Calculations on PbAs₂O₄ in No. 14 (at 600 K) with r2SCAN meta-GGA yield a lattice contribution to the thermal conductivity along a within one grain of size 100 nm of 0.68 W/(m·K), a lattice contribution to the thermal conductivity along b within one grain of size 100 nm of 0.63 W/(m·K) and an intragranular κ_lat along the c axis (grain size 100 nm) of 0.63 W/(m·K).

Calculations on BAsO₃ in No. 14 (at 300 K) with r²SCAN+rVV10 yield a lattice contribution to the thermal conductivity along a within one grain of size 100 nm of 1.4 W/(m·K), a lattice contribution to the thermal conductivity along b within one grain of size 100 nm of 1.6 W/(m·K) and an intragranular κ_lat along the c axis (grain size 100 nm) of 1.9 W/(m·K).

With r2SCAN meta-GGA, we obtain for Gd₅Ru₂O₁₂ in No. 12 (at 600 K) a lattice contribution to the thermal conductivity along a within one grain of size 100 nm of 3.2 W/(m·K), a lattice contribution to the thermal conductivity along b within one grain of size 100 nm of 4.5 W/(m·K) and an intragranular κ_lat along the c axis (grain size 100 nm) of 2.7 W/(m·K).

Calculations on Cu₂NiO₃ in No. 59 (at 300 K) with r²SCAN+U yield a lattice contribution to the thermal conductivity along a within one grain of size 100 nm of 15 W/(m·K), a lattice contribution to the thermal conductivity along b within one grain of size 100 nm of 7.7 W/(m·K) and an intragranular κ_lat along the c axis (grain size 100 nm) of 6.0 W/(m·K).